Crystal  Space group  System  Functional  Remark  Result
a-GeS2  -  one HCl molecule, at one cell's bottleneck, in a ring of 12 Ge and 12 S atoms, centred 2.68 Å from the nearest atom of the undisturbed glass, closest contact H to S 2.26 Å, at the transition state  r2SCAN+rVV10  a learned potential made the glass; for the intact gas, which may also react with the glass; the top is approximate, as no saddle converged  highest harmonic frequency of the guest (host atoms fixed) 2700 cm-1; harmonic vibrational frequency of the guest's 2nd highest mode with the glass atoms frozen 400 cm-1; guest harm. vib. freq. (3rd highest, glass fixed) 160 cm-1; ω_harm of the guest (4th highest mode, fixed host) 150 cm-1; ω_harm of the guest (5th highest mode, fixed host) 110 cm-1
ZnInGaO4 (IGZO)  R3m  W_In center, ordered model, q = +2, S = 1/2, without phonon-carrier scattering, n_def = 1×10²⁰ cm⁻³  r2SCAN + T-matrix and Boltzmann transport  this method missed its lab check on dopants that give free carriers; the defect's scattering is probably a little low; leaves out scattering by the defect's spin or reorientation; the change in the bonds probably reaches beyond the atoms calculated; the real, disordered material conducts heat much less well  ⟨τph-def⁻¹⟩ at 0.5 THz 0.056 ns⁻¹; ⟨τph-def⁻¹⟩ at 1 THz 1.0 ns⁻¹; ⟨τph-def⁻¹⟩ at 1.5 THz 9.2 ns⁻¹; ⟨τph-def⁻¹⟩ at 2 THz 93 ns⁻¹; ⟨τph-def⁻¹⟩ at 3 THz 68 ns⁻¹; ⟨τph-def⁻¹⟩ at 4 THz 100 ns⁻¹
YPtGe2  Immm  crystal structure from r²SCAN, cell edges a, b, c in order of increasing length  HSE06  -  average Fermi velocity 6.95 ×10⁵ m/s
initially bare α-Al2O3(1-102), after replacing 4.1 O per nm² by S  -  lateral cell area of 1.22 nm²  r2SCAN+rVV10  -  vacuum potential energy step change from the unmodified surface, relative to the deep-slab potential 1.67 eV
GaN (gallium mononitride)  -  Fe_Ga-P_N complex, charge +1, spin 2, about C3v symmetry, nucleus: Ga with 4 N at 1.96 Å, 5.58 Å from the atom with the most spin  DD-PBE0 on HSE06 geometries  may be spin-contaminated  nuclear quadrupole coupling constant (NQCC) of gallium-69 0.04 MHz; Voronoi spin population of the atom 0.000 electrons
clean (-111)-oriented monoclinic ZrO2 surface  -  C atom (bonded to 2 H, C and S) of intact adsorbed BuSH, adsorbate coverage of 0.75 per nm²  PBEsol ΔSCF on r2SCAN+rVV10 geometries  its lab check passed, but had no case like this; at best metastable, as a reacted form is lower  EB(C 1s) (adsorbate-free surface E_vac = 0, calibrated to one experimental line) 290.67 eV
Pt (platinum)  -  Au_Pt-Vac_Pt complex, minimum-energy geometry along the jump path  PBEsol  a rival form or path lies close; this method missed its lab check  Ω_rel -4.7 Å³
single Ni interstitial in amorphous SiOₓ, x = 1.5  -  net charge -1, mean of per-cell minimum-energy sites  r2SCAN  this method missed its lab check; the glass is a bond-switching model  distance between Ni and the closest atom 2.08 Å